Computed values

AlH$_3$(N(CH$_3$)$_3$)(a) → AlH$_3$(a) + N(CH$_3$)$_3$(a) over Ru (0001) at an O precoverage of 9.8 per nm², 1.02 nm² of surface per periodic cell by optB88-vdW//rev-vdW-DF2 (remark: the same calculation in rev-vdW-DF2 missed its lab check on clean surfaces' barriers; the barrier may be too high, as the path starts above the reactants' lowest state) -> energy of the transition state less that on the clean surface, both relative to the gas 0.70 eV
reaction HCOOH* → HCO* + OH* on Rh(111) precovered with 1.9 (MeCp) per nm², 1.57 nm² of surface per periodic cell by optB88-vdW//rev-vdW-DF2 (remark: the same calculation in rev-vdW-DF2 missed its lab check on clean surfaces' barriers; the clean surface's cell may differ in width) -> energy of the transition state less that on the clean surface, both relative to the gas -0.10 eV
the reaction SiHCl3* → SiCl3* + H* on Si-terminated IrSi(011) (axes b < a < c) precovered with 19.1 Ir per nm², 1.57 nm² cell by RPBE//rev-vdW-DF2 (remark: it binds differently on the clean surface; further bonds break past the saddle) -> energy of the transition state less that on the clean surface, both relative to the gas 0.08 eV
dissociation of SiH$_3$CH$_3$* into SiH$_2$CH$_3$* and H* on the Si-terminated NbSi$_2$(10-12) surface precovered with 13.7 Si atoms/nm², 1.53 nm² of surface per periodic cell by rev-vdW-DF2 (remark: this method missed its lab check on clean surfaces' barriers; the layer has a lower arrangement that the search missed; it binds differently on the clean surface) -> energy of the transition state less that on the clean surface, both relative to the gas 1.10 eV
the reaction Ir(CH2CHCHCH2)(Cp)* → Ir(Cp)* + CH2CHCHCH2* on Ir(111) precovered with 7.4 O per nm², 1.61 nm² cell by optB88-vdW//rev-vdW-DF2 (remark: the same calculation in rev-vdW-DF2 missed its lab check on clean surfaces' barriers; DFT didn't follow the whole path; the clean surface's value is doubtful; it binds differently on the clean surface) -> energy of the transition state less that on the clean surface, both relative to the gas -0.13 eV
CH$_3$CH$_2$I* → C$_2$H$_5$* + I* on Mo(110) precovered with 1.7 C$_6$H$_6$/nm², 1.75 nm² of surface per periodic cell by rev-vdW-DF2 (remark: this method missed its lab check on clean surfaces' barriers; the clean surface's cell may differ in width; further bonds break past the saddle) -> energy of the transition state less that on the clean surface, both relative to the gas -0.14 eV
SiH$_4$* → SiH$_3$* + H* on Ni/Si-terminated NiSi(111) with 1.7 preadsorbed CH$_2$CHCH$_2$ per nm², 1.16 nm² of surface per periodic cell by optB88-vdW//rev-vdW-DF2 (remark: the same calculation in rev-vdW-DF2 missed its lab check on clean surfaces' barriers; it binds differently on the clean surface; the clean surface's value is doubtful) -> energy of the transition state less that on the clean surface, both relative to the gas 0.01 eV
the reaction ScCp2Cl* → ScCpCl* + (Cp)* on Al/Sc-terminated Al3Sc(111) precovered with 10.3 H per nm², 2.03 nm² cell by RPBE//rev-vdW-DF2 (remark: DFT didn't follow the whole path; the clean surface's value is doubtful; it binds differently on the clean surface) -> energy of the transition state less that on the clean surface, both relative to the gas 1.08 eV
decomposition of Co(CO)$_3$(NO)* to Co(CO)$_3$* + NO* on the (110) face of CoAl terminated by both aluminum and cobalt and carrying 14.3 Al adatoms per square nanometer, 0.91 nm² of surface per periodic cell by optB88-vdW//rev-vdW-DF2 (remark: the same calculation in rev-vdW-DF2 missed its lab check on clean surfaces' barriers; the surface itself rearranges; only an estimate, as no saddle converged; the clean surface's value is doubtful) -> energy of the transition state less that on the clean surface, both relative to the gas 0.00 eV
the reaction Cu(hfac)(vtms)* → Cu(CF3C(O)CC(CF3)O)(vtms)* + H* on Al-terminated θ-CuAl2(001) precovered with 15.9 Al per nm², 1.83 nm² cell, hfac: hexafluoroacetylacetonate, vtms: vinyltrimethylsilane, SiC5H12 by optB88-vdW//rev-vdW-DF2 (remark: the same calculation in rev-vdW-DF2 missed its lab check on clean surfaces' barriers; the barrier may be far too high, as the path may not begin at the reactant's lowest pose; the clean surface was searched harder than the layer) -> energy of the transition state less that on the clean surface, both relative to the gas 1.25 eV
reaction Ni(CH2CHCH2)(Cp)* → Ni(Cp)* + CH2CHCH2* on Al/Ni-terminated NiAl(110) precovered with 10.7 H per nm², 0.94 nm² of surface per periodic cell by r²SCAN+rVV10//rev-vdW-DF2 (remark: the same calculation in rev-vdW-DF2 missed its lab check on clean surfaces' barriers; DFT didn't follow the whole path; the clean surface's value is doubtful) -> energy of the transition state less that on the clean surface, both relative to the gas -0.26 eV
the reaction Ti(N(CH3)2)2Cl2* → Ti(N(CH3)2)2Cl* + Cl* on Al-terminated γ-TiAl(110) precovered with 7.3 Cl per nm², 1.37 nm² cell by r²SCAN+rVV10//rev-vdW-DF2 (remark: the same calculation in rev-vdW-DF2 missed its lab check on clean surfaces' barriers; the layer has a lower arrangement that the search missed; the saddle has no imaginary mode on a rigid slab; the surface itself rearranges; counts from the reactant's rearranged layer; the top may be too high, as its layer is in a higher form than the reactant's; the search may have missed a lower arrangement of the layer; may include a further rebuilding of the surface; the layer is metastable; the slab's lower magnetic state isn't used; it binds differently on the clean surface) -> energy of the transition state less that on the clean surface, both relative to the gas 1.36 eV
reaction Ru(dmbd)* → Ru(CH3C(CH)C(CH2)CH3)* + H* on Ru/Si-terminated CsCl-type RuSi(110) precovered with 14.4 Si per nm², 0.97 nm² cell, dmbd: 2,3-dimethylbutadiene by r²SCAN+rVV10//rev-vdW-DF2 (remark: the same calculation in rev-vdW-DF2 missed its lab check on clean surfaces' barriers; the barrier may be too high, as the path starts above the reactants' lowest state; the surface itself rearranges; the layer rearranges into a higher form than its reference, and a lower one may exist; the barrier may be too low, as DFT didn't follow the whole path; it binds differently on the clean surface) -> energy of the transition state less that on the clean surface, both relative to the gas -0.39 eV
the reaction Co(CH2CHCH2)(CO)3* → Co(CH2CHCH2)(CO)2* + CO* on Co/Si-terminated CoSi(100) precovered with 6.4 Cl per nm², 1.56 nm² cell by r²SCAN+rVV10//rev-vdW-DF2 (remark: the same calculation in rev-vdW-DF2 missed its lab check on clean surfaces' barriers; the barrier may be too high, as the path starts above the reactants' lowest state; the saddle has no imaginary mode on a rigid slab; the surface itself rearranges; the energy of spin polarization is rev-vdW-DF2's; the layer rearranges into a higher form than its reference, and a lower one may exist; the slab's lower magnetic state isn't used; the clean surface's value is doubtful) -> energy of the transition state less that on the clean surface, both relative to the gas 2.15 eV
reaction Mo((CH3)3CN)2(N(CH3)2)2* → Mo(CH3C(CH2)(CH3)N)((CH3)3CN)(N(CH3)2)2* + H* on Si-terminated tetragonal MoSi2(112) precovered with 1.8 (CH3)3CN per nm², 1.65 nm² of surface per periodic cell by RPBE//rev-vdW-DF2 (remark: the surface itself rearranges; it binds differently on the clean surface) -> energy of the transition state less that on the clean surface, both relative to the gas 3.11 eV
reaction NiCp(NO)* → Ni(Cp)* + NO* on Si-terminated NiSi2(111) precovered with 7.8 Cl per nm², 1.15 nm² of surface per periodic cell by RPBE//rev-vdW-DF2 (remark: the surface itself rearranges; the layer rearranges into a higher form than its reference, and a lower one may exist; only an estimate, as no saddle converged; it binds differently on the clean surface) -> energy of the transition state less that on the clean surface, both relative to the gas 2.78 eV
reaction Co(tmeda)Cl2* → Co(CH3N(CH3)CH2CHN(CH3)CH3)Cl2* + H* on Si-terminated CoSi2(111) precovered with 5.4 CH3 per nm², 1.49 nm² cell, tmeda: tetramethylethylenediamine by optB88-vdW//rev-vdW-DF2 (remark: the same calculation in rev-vdW-DF2 missed its lab check on clean surfaces' barriers; the surface itself rearranges; the clean surface was searched harder than the layer; only an estimate, as no saddle converged; the clean surface's value is doubtful) -> energy of the transition state less that on the clean surface, both relative to the gas 0.28 eV
dissociation of MoCl$_3$* into MoCl$_2$* and Cl* on the Si-terminated Mo$_3$Si(110) surface precovered with 17.7 Si atoms/nm², 1.35 nm² of surface per periodic cell by RPBE//rev-vdW-DF2 (remark: the surface itself rearranges; the search may have missed a lower arrangement of the layer; the clean surface's value is doubtful) -> energy of the transition state less that on the clean surface, both relative to the gas 0.06 eV